According to HSE06 on r2SCAN+rVV10 geometries, polar orthorhombic (Pca21) ZrO2 with In on 12.5% of the cation sites and compensating vacancies on 3.12% of the O sites (stress-free, one quasi-random Zr28In4O62 cell) (remark: not checked against measurements) has a calculated band gap (counting any defect levels) of 4.93 eV.
At the HSE06 level, tetragonal (P42/nmc) ZrO2 with Zn on 3.12% of the cation sites and Mo on 3.12% of the cation sites (stress-free, one quasi-random Zr30ZnMoO64 cell) (remark: not checked against measurements) shows a calculated band gap (counting any defect levels) of 3.84 eV.
According to HSE06 on r2SCAN+rVV10 geometries, a (101) superlattice of rutile TiO2 and HfO2 (2 and 1 cation planes in turn, stress-free, space group P21/c) (remark: not checked against measurements; the rutile cell can't hold a distortion that may lower it) has a calculated band gap of 3.71 eV.
According to HSE06 on r2SCAN+rVV10 geometries, HfO2, tetragonal, S.G. P42/nmc (+1% biaxial strain relative to the polar phase's (101) plane, lowest-energy orientation for this phase) (remark: not checked against measurements) has a calculated band gap of 6.38 eV.
According to LDA, Pbca ZrO2 doped with Nb on 12.5% of cation sites, charge-compensated by vacancies on 3.12% of cation sites (fully relaxed, single Zr27Nb4O64 SQS) (remark: not checked against measurements) has a calculated band gap (counting any defect levels) of 2.97 eV.
According to r2SCAN+rVV10, wurtzite ZnO with 16.7% Cd on the cation sublattice (fully relaxed, single Zn40Cd8O48 SQS) (remark: the same calculation in HSE06 missed its lab check) has a calculated band gap (counting any defect levels) of 0.89 eV.
At the HSE06 on r2SCAN+rVV10 geometries level, wurtzite GaN with Sc on 8.33% of the cation sites ((0001) film at -2% biaxial strain, one quasi-random Ga44Sc4N48 cell) (remark: this method missed its lab check) shows a calculated band gap (counting any defect levels) of 3.54 eV.
According to DD-PBE0 on r2SCAN+rVV10 geometries, the rock-salt phase of MgO (epitaxial (111) film, -1% in-plane biaxial strain, R-3m symmetry) (remark: not checked against measurements) has a calculated band gap of 8.28 eV.
According to r²SCAN, SnS-structured monolayer GeSe (+4% zigzag strain, transverse lattice parameter fixed, optimized from a polar starting geometry) (remark: not checked against measurements) has a calculated band gap of 1.87 eV.
According to HSE06 on r2SCAN+rVV10 geometries, rock-salt AlN co-doped with 4.17 at.% Zn and 4.17 at.% Zr (cation basis) (fully relaxed, single Al44Zn2Zr2N48 SQS) (remark: this method missed its lab check) has a calculated band gap (counting any defect levels) of 3.86 eV.
According to HSE06 on r2SCAN+rVV10 geometries, Ti-substituted HfO2 (monoclinic, P21/c) with a Ti cation fraction of 6.25% (epitaxially strained to the (001) plane of the polar phase at -3% biaxial strain, in its own lowest-energy orientation, single Hf30Ti2O64 SQS) (remark: not checked against measurements) has a calculated band gap (counting any defect levels) of 4.80 eV.
According to LDA, tetragonal (P42/nmc) Hf0.5Zr0.5O2 with Gd on 3.12% of the cation sites and F on 1.56% of the anion sites (stress-free, one quasi-random Zr16Hf15GdO63F cell) (remark: not checked against measurements; 4f levels left out) has a calculated band gap (counting any defect levels) of 4.12 eV.
At the r2SCAN+rVV10 level, a 180° wall with an (010) wall plane in the polar o-phase (Pca2_1) of ZrO2 (tetragonal pattern preserved, polar layers shifted by one half of the cell, strained -1% biaxially across the polar axis) (remark: not checked against measurements) shows a calculated band gap (of a single domain, on the supercell's k-mesh) of 4.40 eV, a calculated band gap (with the walls, on the supercell's k-mesh) of 4.36 eV, a valence band edge relative to a single domain's of 0.05 eV and a conduction band edge relative to a single domain's of 0.02 eV.
At the HSE06 on r2SCAN+rVV10 geometries level, monoclinic P21/c ZrO2 with 6.25% cation-site Er doping and 1.56% of O sites vacant for charge compensation (epitaxially strained to the (001) plane of the polar phase at +2% biaxial strain, in its own lowest-energy orientation, single Zr30Er2O63 SQS) (remark: not checked against measurements; 4f levels left out) shows a calculated band gap (counting any defect levels) of 5.08 eV.
According to HSE06 on r2SCAN+rVV10 geometries, perovskite SrTiO3:Hf (1 Hf_Ti per 4 f.u.) ((001) epitaxy on LaNiO3, misfit fully accommodated elastically, film symmetry P4) (remark: not checked against measurements; for one orientation of the dopants) has a calculated band gap of 3.83 eV.
According to HSE06 on r2SCAN+rVV10 geometries, La-substituted Pbca Hf0.5Zr0.5O2 (antipolar orthorhombic), La/(all cations) = 6.25%, compensating O vacancy site fraction = 1.56% (epitaxially strained to the (111) plane of the polar phase at -2% biaxial strain, in its own lowest-energy orientation, single Hf15Zr15La2O63 SQS) (remark: not checked against measurements) has a calculated band gap (counting any defect levels) of 5.03 eV.
According to HSE06 on r2SCAN+rVV10 geometries, Sr-substituted polar orthorhombic ZrO2 with Sr on 3.12% of cation sites and 1.56% of the O sites vacant to compensate it (ε = -1% (biaxial), (001) film, Zr31SrO63 SQS supercell, uniform P reversal, spacer and polar layers trading places) has a calculated band gap (at the transition state) of 5.27 eV.
At the HSE06 on r2SCAN+rVV10 geometries level, polar orthorhombic (Pca21) HfO2 with Sb on 18.8% of the cation sites and compensating vacancies on 4.69% of the O sites (stress-free, one quasi-random Hf26Sb6O61 cell, uniform polarization reversal with oxygen crossing the cation planes, through Pbcm) shows a calculated band gap (at the transition state) of 2.69 eV.
According to HSE06 on r2SCAN+rVV10 geometries, wurtzite AlN with 25% Y on the cation sublattice (zero stress, single Al36Y12N48 SQS, homogeneous polarization switching via the nonpolar h-BN-like phase) has a calculated band gap (at the transition state) of 2.76 eV.
According to LDA, aluminum- and fluorine-doped tetragonal Hf0.5Zr0.5O2 (space group P42/nmc) with Al on 3.12% of the cation sites and F on 1.56% of the anion sites (fully relaxed, single Zr16Hf15AlO63F SQS) (remark: not checked against measurements) has a calculated band gap (counting any defect levels) of 4.16 eV.
At the HSE06 on r2SCAN+rVV10 geometries level, Lu,Ta-codoped polar orthorhombic Hf0.5Zr0.5O2 (Pca2₁) with 12.5% Lu and 12.5% Ta on the cation sites (all stresses relaxed to zero, one SQS model Hf12Zr12Lu4Ta4O64, homogeneous (not domain-wall) switching with polar and spacer layers swapped) (remark: another path to the same state is lower) shows a calculated band gap (at the transition state) of 5.71 eV.
At the DD-PBE0 on r2SCAN+rVV10 geometries level, the Ruddlesden-Popper phase Ca2ZrO4 ((001) film under 0% biaxial strain, Pbca) (remark: not checked against measurements) shows a calculated band gap of 6.26 eV.
At the HSE06 on r2SCAN+rVV10 geometries level, a parallel bilayer of MoSe2 in AbA BcB stacking (under a vertical pressure of 2 GPa, sites lettered from the bottom, anions in capitals) (remark: not checked against measurements) shows a calculated band gap of 1.54 eV.
At the HSE06 on r2SCAN+rVV10 geometries level, polar orthorhombic (Pca21) HfO2 with Ti on 9.38% of the cation sites (fully relaxed, one Hf29Ti3O64 SQS, uniform shift-across (SA) switching path through Pbcm, O passing through the cation planes) shows a calculated band gap (at the transition state) of 4.65 eV.
According to HSE06 on r2SCAN+rVV10 geometries, Mg-substituted polar orthorhombic HfO2 with Mg on 3.12% of cation sites and 1.56% of the O sites vacant to compensate it (biaxially strained (-2%) (111) film, single Hf31MgO63 SQS, coherent polarization reversal through the tetragonal structure) has a calculated band gap (at the transition state) of 5.69 eV.
At the HSE06 on r2SCAN+rVV10 geometries level, wurtzite GaN co-doped with Zn (16.7% of cation sites) and Ta (8.33% of cation sites) (zero stress, single Ga36Zn8Ta4N48 SQS, homogeneous polarization switching via the nonpolar h-BN-like phase) shows a calculated band gap (at the transition state) of 2.39 eV.
According to HSE06 on r2SCAN+rVV10 geometries, perovskite SrTiO3 with 2 Al for Ti and 1 O vacancy in 4 formula units (lowest arrangement found, stress-free, space group P4/mmm) (remark: not checked against measurements) has a calculated band gap of 3.73 eV.
At the HSE06 on r2SCAN+rVV10 geometries level, wurtzite GaN with La on 16.7% of the cation sites ((0001) film at 0% biaxial strain, one quasi-random Ga40La8N48 cell) (remark: this method missed its lab check) shows a calculated band gap (counting any defect levels) of 2.53 eV.
According to HSE06 on r2SCAN+rVV10 geometries, Ge-doped t-Hf0.5Zr0.5O2 (P42/nmc, 6.25% Ge on cation sites) (fully relaxed, single Hf15Zr15Ge2O64 SQS) (remark: not checked against measurements) has a calculated band gap (counting any defect levels) of 5.94 eV.
At the HSE06 on r2SCAN+rVV10 geometries level, tetragonal (P42/nmc) HfO2 co-doped with 3.12 at.% Gd and 3.12 at.% Ta (cation basis) (fully relaxed, single Hf30GdTaO64 SQS) (remark: not checked against measurements; 4f levels left out) shows a calculated band gap (counting any defect levels) of 5.65 eV.
At the PBEsol level, antipolar orthorhombic (Pbca) ZrO2 with Er on 18.8% of the cation sites and compensating vacancies on 4.69% of the O sites (stress-free, one quasi-random Zr26Er6O61 cell) (remark: not checked against measurements; the antipolar phase is strongly distorted; a more distorted form of the stress-free antipolar phase is lower; 4f levels left out) shows a calculated band gap (counting any defect levels) of 3.49 eV.
According to r²SCAN, wurtzite GaN co-doped with Zn (16.7% of cation sites) and Ti (16.7% of cation sites) (fully relaxed, single Ga32Zn8Ti8N48 SQS) (remark: the same calculation in HSE06 missed its lab check) has a calculated band gap (counting any defect levels) of 1.59 eV.